DFT results

| compound | symmetry | case | method | remark | surface energy σ [J/m²] | observed |
|---|---|---|---|---|---|---|
| (110)-oriented Zr2VN2 surface | C2/m, monoclinic | 12.3 Å thick | PET-MAD-S 1.6 (machine-learned potential) | - | 2.60 | - |
| alpha-Ti | P63/mmc | (10-11) surface, 15.4 Å film | hybrid DFT (HSE06) | doubtful: it includes the strain energy of another functional's geometry | 2.20 | Ti (P63/mmc): mean surface energy 1.7 J/m² |
| (001)-oriented La2PdAs surface | Cmcm, orthorhombic | 8.7 Å thick | hybrid DFT (HSE06) | doubtful: it includes the strain energy of another functional's geometry | 1.10 | - |
| (11-20)-oriented Zr2NbCN2 surface | P-3m1, trigonal | 9.6 Å thick | optB88-vdW | doubtful: it includes the strain energy of another functional's geometry | 2.86 | - |
| (11-20)-oriented RhZn2Ga surface | P63/mmc, hexagonal | 10.4 Å thick | PET-MAD-S 1.6 (machine-learned potential) | - | 1.26 | - |
| (010)-oriented CdGe2O5 surface | P-1, triclinic | 9.9 Å thick | r2SCAN+D3(BJ)-ATM | - | 1.54 | - |
| (110)-oriented VW2Ge3Si3 surface | I4mm, tetragonal | 6.8 Å thick | DFT (r2SCAN) | - | 2.06 | - |
| (10-10)-oriented Zr2TiAl3 surface | P63/mmc, hexagonal | 14.0 Å thick | HSE03 | doubtful: it includes the strain energy of another functional's geometry | 1.73 | - |